{"compound": "double perovskite Ba2ScNbO6", "space_group": "Fm-3m", "system": "window: 120 450", "method": "DFT (r2SCAN)", "frequency of the most intense Raman mode in the 120–450 cm⁻¹ range [cm-1]": 400, "Raman scattering efficiency of the strongest peak in the 120–450 cm⁻¹ range [10⁻⁹ per cm and steradian]": 68.3, "differential Raman cross-section per unit volume summed over all non-LO lines between 120 and 450 cm⁻¹ [10⁻⁹ per cm and steradian]": 68.3, "area of the strongest Raman peak at 120–450 cm⁻¹ normalized to the total area above 50 cm⁻¹ (LO phonons omitted) [%]": 27, "ω_max(Γ) without LO-TO splitting [cm-1]": 794}